According to PBEsol, Cr2TiTe2Se2 (space group #8) (-0.5% [100] uniaxial strain) has a density of states within about 0.2 eV of the Fermi level of 0.613 states/eV per atom, a spin polarisation near the Fermi level of 33.08 %, a largest spin moment on one atom of 3.154 μB, an energy relative to the unstrained cell of 0.145 meV/atom and a uniaxial stress, positive in tension of -0.394 GPa. According to TM, VIrCoGe (space group #99) has a density of states within about 0.2 eV of the Fermi level of 1.254 states/eV per atom and a mean Fermi velocity of 2.022 10⁵ m/s. At the PBEsol level, MnFe2Ni (space group #123) ((001)-plane biaxial strain: -1.6%) (remark: doubtful) shows a density of states within about 0.2 eV of the Fermi level of 1.073 states/eV per atom, a mean Fermi velocity of 3.150 10⁵ m/s, a spin polarisation near the Fermi level of 4.81 %, a largest spin moment on one atom of 1.746 μB, an energy relative to the unstrained cell of 5.691 meV/atom and a mean in-plane stress, positive in tension of -5.838 GPa. At the HSE12s+SOC level, Hf3MoCo2Ge3 (space group #38) shows a density of states within about 0.2 eV of the Fermi level of 0.278 states/eV per atom. According to r²SCAN, Y5NiS4 (space group I4/m) has a density of states within about 0.2 eV of the Fermi level of 0.626 states/eV per atom, a shear modulus (Hill average) of 49.06 GPa, a Young's modulus (Hill average) of 123.6 GPa, an elastic constant C11 of 163.7 GPa, an elastic constant C12 of 58.64 GPa and an elastic constant C13 of 35.92 GPa. At the HSE06 level, Au6Cd (space group #148) shows a density of states within about 0.2 eV of the Fermi level of 0.225 states/eV per atom. At the MS-B86bl level, Ru8Cu (space group #139) shows a density of states within about 0.2 eV of the Fermi level of 0.882 states/eV per atom. According to LAK, B2 rhodium aluminide (space group #221) ((001)-plane biaxial strain: -1.5%) has a density of states within about 0.2 eV of the Fermi level of 0.300 states/eV per atom, a mean Fermi velocity of 5.246 10⁵ m/s, an energy relative to the unstrained cell of 7.147 meV/atom and a mean in-plane stress, positive in tension of -5.194 GPa.